Calculated properties

r²SCAN run on FrNa2SbS4 (space group #121), Si substituting for Sb, sublattice concentration 1/4 finished: cell parameter a = 7.301 Å, c-axis length = 9.126 Å, mean distance between the dopant and its 4 nearest neighbours = 2.125 Å, relative variation of the volume per atom = -1.532 %
r²SCAN run on LaRhSi2 (space group #15), Ba substituting for La, sublattice concentration 1/8 finished: cell parameter a = 4.380 Å, lattice parameter b = 17.02 Å, c-axis length = 4.203 Å, mean distance between the dopant and its 15 nearest neighbours = 3.347 Å, relative variation of the volume per atom = 1.215 %
PBEsol run on V2CS (space group #166) finished: cell parameter a = 3.047 Å, c-axis length = 16.53 Å, density ρ = 5.472 g/cm³, mean NN distance = 2.139 Å, shortest interatomic distance d_min = 2.025 Å
r²SCAN run on NaO4I (space group #15), Li substituting for Na, sublattice concentration 1/4 finished: cell parameter a = 7.504 Å, lattice parameter b = 11.83 Å, c-axis length = 5.300 Å, mean distance between the dopant and its 8 nearest neighbours = 2.541 Å, relative variation of the volume per atom = -1.511 %
r²SCAN run on YCoRuGe2 (space group I-4m2) finished: cell parameter a = 4.074 Å, c-axis length = 10.02 Å
r²SCAN run on Ba2SrTeO6 (space group #148), Ca substituting for Sr, sublattice concentration 1/4 finished: cell parameter a = 6.070 Å, c-axis length = 14.72 Å, mean distance between the dopant and its 6 nearest neighbours = 2.330 Å, relative variation of the volume per atom = -1.583 %
r²SCAN run on Si (space group #11), substitutional C atom (site 6 of 9), sublattice concentration 1/36 finished: cell parameter a = 6.553 Å, lattice parameter b = 3.806 Å, c-axis length = 14.63 Å, mean distance between the dopant and its 4 nearest neighbours = 2.038 Å, relative variation of the volume per atom = -3.302 %
r²SCAN run on Ba2OFAt (space group #12) finished: cell parameter a = 14.35 Å, lattice parameter b = 4.396 Å, c-axis length = 10.84 Å
r²SCAN run on Sr2InSbO6 (space group C2/m) finished: cell parameter a = 9.905 Å, lattice parameter b = 5.730 Å, c-axis length = 5.787 Å
PBEsol run on NbV2Ga2 (space group P4/mbm), Ti substituting for V, 1 in 12 finished: cell parameter a = 6.766 Å, c-axis length = 3.216 Å, mean distance between the dopant and its 6 nearest neighbours = 2.604 Å, relative variation of the volume per atom = 0.718 %
r²SCAN run on Hf4NiSi (space group #124) finished: cell parameter a = 6.477 Å, c-axis length = 5.210 Å, density ρ = 12.17 g/cm³, mean NN distance = 2.686 Å, shortest interatomic distance d_min = 2.605 Å
PBEsol run on LaCoNiAs2 (space group #119) finished: cell parameter a = 4.058 Å, c-axis length = 10.12 Å, density ρ = 8.102 g/cm³, mean NN distance = 2.503 Å, shortest interatomic distance d_min = 2.333 Å
r²SCAN run on NbPdSi (space group Pnma), Co substituting for Pd, 1 in 8 finished: cell parameter a = 6.427 Å, lattice parameter b = 3.746 Å, c-axis length = 7.389 Å, mean distance between the dopant and its 4 nearest neighbours = 2.350 Å, relative variation of the volume per atom = -1.547 %
r²SCAN run on LaYNi4Ga2 (space group P-6m2) finished: cell parameter a = 4.142 Å, c-axis length = 9.291 Å
r²SCAN run on α-PbO2-type GeO2, Ta substituting for Ge, 12.5% Ta substitution finished: cell parameter a = 4.409 Å, lattice parameter b = 5.392 Å, c-axis length = 4.858 Å, mean distance between the dopant and its 6 nearest neighbours = 1.991 Å, relative variation of the volume per atom = 5.445 %
r²SCAN run on YFeCo3B (space group #191), O substituting for B, sublattice concentration 1/6 finished: cell parameter a = 5.049 Å, c-axis length = 6.782 Å, mean distance between the dopant and its 6 nearest neighbours = 2.064 Å, relative variation of the volume per atom = 0.491 %
r²SCAN run on ZnO2 (space group Pa-3), P substituting for O, 1 in 32 finished: cell parameter a = 4.917 Å, average distance from the dopant site to its nearest neighbor = 1.634 Å, relative variation of the volume per atom = 2.766 %
r²SCAN+rVV10 run on rhombohedral graphite (C), substitutional Cl atom, 3.12% Cl substitution (remark: doubtful: the cell's symmetry or starting geometry may have kept it from a lower structure) finished: cell parameter a = 2.473 Å, c-axis length = 10.22 Å, mean distance between the dopant and its 3 nearest neighbours = 1.780 Å, relative variation of the volume per atom = 3.111 %
r²SCAN run on brownmillerite Ca2Al2O5, Na substituting for Al (4-fold site), sublattice concentration 1/8 finished: cell parameter a = 14.90 Å, lattice parameter b = 5.347 Å, c-axis length = 5.222 Å, mean distance between the dopant and its 4 nearest neighbours = 2.167 Å, relative variation of the volume per atom = 2.452 %
r²SCAN run on stannite-type Cu2CdSnTe4, Fe substituting for Cu, 12.5% Fe substitution finished: cell parameter a = 6.266 Å, c-axis length = 12.40 Å, mean distance between the dopant and its 4 nearest neighbours = 2.618 Å, relative variation of the volume per atom = 0.650 %
r²SCAN run on Pt9CuSn2 (space group P4/mmm), Pd substituting for Pt (site 4 of 4), 1 in 18 finished: cell parameter a = 3.976 Å, c-axis length = 11.89 Å, mean distance between the dopant and its 12 nearest neighbours = 2.791 Å, relative variation of the volume per atom = -0.075 %
r²SCAN run on NbPtPd4 (space group Cmmm) finished: cell parameter a = 3.941 Å, lattice parameter b = 11.72 Å, c-axis length = 3.974 Å
r²SCAN+rVV10 run on Pb2HgO2Cl2 (space group #12) finished: cell parameter a = 11.79 Å, lattice parameter b = 3.911 Å, c-axis length = 7.828 Å, density ρ = 7.882 g/cm³, mean NN distance = 2.421 Å, cell angle beta (conventional cell) = 123.1 deg
r²SCAN run on Al6Ge5 (space group R-3c) finished: cell parameter a = 11.44 Å, c-axis length = 11.65 Å